Computed values

wurtzite aluminum nitride, $\mathrm{Zn_{Al}}$–$\mathrm{Ge_{Al}}$, charge +1, spin 1/2, about C1 symmetry, nucleus: N with 3 Al at 1.90 Å and 1 Zn at 2.22 Å, with the most spin by r2SCAN on HSE06 geometries (remark: in a test radical the isotropic part was over 25% off the all-electron value) => isotropic ¹⁴N hyperfine coupling a 31.9 MHz, axial ¹⁴N hyperfine coupling b (A∥ = a + 2b) 25.7 MHz